DFT results

B33 NiTi [Cmcm] by MACE-MPA-0 (machine-learned potential) => lowest zone-center optical phonon frequency (negative if imaginary) 137.8 1/cm
CsRbLi<sub>3</sub>Br<sub>5</sub> [Cm] by HSE06 (remark: without LO-TO splitting) => top zone-centre optical mode 340 1/cm
Sc<sub>4</sub>Pt<sub>4</sub>BiSb<sub>3</sub> [P-43m] by SCAN (remark: doubtful: it includes the strain energy of another functional's geometry) => mixing enthalpy with respect to F-43m ScPtSb and F-43m ScPtBi 0.740 meV/atom
LaAlCO [R-3m] by r2SCAN => harmonic mean of the directional hole effective masses 0.838 m0
WZnAl<sub>2</sub> [I-4m2], pressurized to 10 GPa by HISS => atomic volume 13.7 Å^3/atom
CuHfN<sub>2</sub> [P3m1] by SCAN+rVV10 => enthalpy of formation -0.84 eV/atom
Na<sub>4</sub>SrAs<sub>2</sub> [R-3m] by MN15-L => electron effective mass 0.12 m0
CaCo<sub>2</sub>O<sub>6</sub> [P-31m], +0.75% [11-20] uniaxial strain by HSE12s (remark: doubtful: the run may have ended in a false, metastable or unconverged electronic or spin state) => calculated band-gap energy 0.47 eV
Y3MoO6 [R-3] by PBEsol+SOC => magnetic moment per atom 0.00 μ_B/atom
Nb<sub>5</sub>Mo<sub>3</sub> [Cmmm], lattice parameters set to V<sub>5</sub>Mo<sub>3</sub> values by PBEsol => electron-phonon coupling constant λ 0.345, average distance an electron travels between collisions at 300 K 14.77 nm
NbRu<sub>2</sub>Cu [P4/mmm] by SOGGA => enthalpy of formation -0.07 eV/atom
Zr2TiSi6 [C222] by PBEsol => atomic volume 15.5 Å^3/atom